Calculated properties

| Crystal | Symmetry | Case | Method | Result |
|---|---|---|---|---|
| RuCo2Ni2Al5 | Amm2 | - | HSE06 | density of states within about 0.4 eV of the Fermi energy 0.222 states/eV per atom; degree of spin polarisation around EF 1.41 %; maximum site-projected spin moment 1.221 μB |
| HfMo₂N₃ | P6₃22 | - | HISS | computed E_gap 0.00 eV |
| Pb₄Sn₄Se₃Te₅ | Cm | - | HSE06 | computed width of the largest electronic gap close to EF 0.559 eV; computed HOMO-LUMO energy gap ΔEHL 0.559 eV |
| BiTeS | C2/m | (110) surface, 16.4 Å film | HSE06 | computed E_gap 0.00 eV |
| W₅Mo | C2/m | - | HSE06 | computed E_gap 0.00 eV |
| MgSn₃Zn₄O₈ | Pm | N incorporated on the O sublattice (site 8 of 8), 1/16 substitution | B3PW91 | computed HOMO-LUMO energy gap ΔEHL 1.628 eV; total spin magnetic moment of the cell 1 μB; maximum site-projected spin moment 0.311 μB |
| Ga4BP4Sb | R3m | (11-20) surface, 5.7 Å film | LDA | density of states within about 0.2 eV of the Fermi energy 0.131 states/eV per atom |
| Mg6PSe5 | R3m | far pair | PBEsol | total spin magnetic moment of the cell 2 μB; maximum site-projected spin moment 0.423 μB; pairwise interaction energy ΔE_int (positive = repulsive) -0.049 eV |
| Cs₂RbKCd₄Sb₂As₂ | P1 | - | PBEsol | E_form -0.39 eV per atom |
| Sc₂Pt₃IrGe₄ | C222 | Sn incorporated on the Ge sublattice (site 1 of 3), 1/12 substitution | PBEsol | substitution energy 0.27 eV |
| VWAl | P3m1 | - | PBEsol | C13 106.8 GPa; C33 403.5 GPa; C44 77.19 GPa; Voigt-Reuss-Hill Poisson ratio ν_VRH 0.310; isotropic aggregate VP 5.730 km/s; vt (polycrystal) 3.008 km/s |
| HfMn₂P₂ | I4/mmm | - | PET-OMat-S (machine-learned potential) | Hill shear modulus 94.96 GPa; E_VRH 244.8 GPa; C11 332.2 GPa; C12 96.55 GPa; C13 141.7 GPa; C33 320.0 GPa |